| Compound | System | Theory | Remark | Result |
|---|---|---|---|---|
| initially clean AlN(10-10) after adsorption of 19.4 H atoms per nm² | in-plane supercell area: 0.93 nm2 | r²SCAN+rVV10 | a rebuilt layer, which a real surface needn't reach; from a provisional projection | initial-state average ICOHP of the back bonds to N left unbroken, for surface Al that gains 1 added H neighbours -6.41 eV; mean ICOHP of the intact Al–N back bonds after modification, for surface Al bonded to 1 added H -5.21 eV |
| rearranged NH2/NH-terminated amorphous Si3N4 after replacement of 0.9 NH2/nm² with Cl | in-plane supercell area: 1.16 nm2 | r²SCAN+rVV10 | from a provisional projection; one patch of a glass that a learned potential made | initial-state average ICOHP of the back bonds to N left unbroken, for surface Si that gains 1 added Cl neighbours -7.95 eV; mean ICOHP of the intact Si–N back bonds after modification, for surface Si bonded to 1 added Cl -8.09 eV |